Simulation summary

Calculations on orthorhombic CoNiB2 (Amm2) with r2SCAN yield a Co 3d orbital occupancy per atom of 7.8, an occupied Co 3d band center relative to the Fermi level of -2.60 eV, a Ni 3d orbital occupancy per atom of 8.7, an occupied Ni 3d band center relative to the Fermi level of -3.10 eV, a B 2p orbital occupancy per atom of 2.7 and an occupied B 2p band center relative to the Fermi level of -5.96 eV.

Calculations on orthorhombic Ni2RhP (Cmcm) with r2SCAN yield an electric field gradient Vzz at P of -0.40 ×10²¹ V/m² and an EFG asymmetry (P) of 0.19.

With r2SCAN, we obtain for tetragonal LaZnAs2 (P4/nmm) an electric field gradient Vzz at La of -1.05 ×10²¹ V/m², an EFG asymmetry (La) of 0.00, a size of the La NMR quadrupolar coupling CQ of 5.24 MHz, a highest La NQR frequency of 1.12 MHz, an electric field gradient Vzz at Zn of -1.21 ×10²¹ V/m² and an EFG asymmetry (Zn) of 0.00.

With r2SCAN, we obtain for MnRh5Al4 (P4/mmm) an Im ε_inter at ħω = 3 eV of 12 and an Im ε_inter at ħω = 5 eV of 6.3.

With r2SCAN, we obtain for tetragonal Ba2Au3ZnGa4 (P-4m2) a ρ × λ (worst axis) of 31.3 ×10⁻¹⁶ Ω m².

Calculations on tetragonal Fr2NbBr4Cl2 (I4/mmm) with r2SCAN+rVV10 yield an average partial charge on francium by Bader partitioning of 0.87 e, an average partial charge on niobium by Bader partitioning of 2.06 e, an average partial charge on bromine by Bader partitioning of -0.63 e and an average partial charge on chlorine by Bader partitioning of -0.64 e.

Calculations on rhombohedral CaScIn4O8 (R3m) with r2SCAN yield a Bader volume averaged over Ca sites of 13.5 Å^3, a Bader volume averaged over Sc sites of 8.6 Å^3, a Bader volume averaged over In sites of 13.9 Å^3 and a Bader volume averaged over O sites of 14.9 Å^3.

With r2SCAN, we obtain for tetragonal W2Ir9Pt (P4/mmm) a volume per atom of 14.5 Å^3/atom.